Q: What does HSE06 give for tantalum on the aluminum site in tetragonal ordered In0.5Al0.5P (space group P-4m2, No. 115)?
A: The d_min(Ta–P), q = +2 is 2.40 angstrom, the off-center displacement of Ta (charge state +2) is 0.01 angstrom, the d_min(Ta–P), q = +1 is 2.43 angstrom, the off-center displacement of Ta (charge state +1) is 0.00 angstrom, the d_min(Ta–P), q = 0 is 2.45 angstrom and the off-center displacement of Ta (charge state 0) is 0.00 angstrom.

Task: estimate the DD-RSH-CAM result for tantalum on the aluminum site in cubic ordered Ga0.75Al0.25P (space group P-43m, No. 215) (ordered alloy).
Answer: d_min(Ta–P), q = +2 2.40 angstrom, off-center displacement of Ta (charge state +2) 0.02 angstrom, d_min(Ta–P), q = 0 2.43 angstrom, off-center displacement of Ta (charge state 0) 0.01 angstrom, d_min(Ta–P), q = -1 2.43 angstrom and off-center displacement of Ta (charge state -1) 0.10 angstrom